Formula	Symmetry	Method	Remark	Mixing enthalpy with respect to Fm-3m Tl2SCl6 and Fm-3m Tl2SBr6 [meV/atom]
Tl2SBr5Cl	I4mm	optPBE-vdW	doubtful: the cell and its end members may not have kept one structure	2.363
Tl2SBr3Cl3	Fmm2	PBEsol	doubtful: the cell and its end members may not have kept one structure	2.810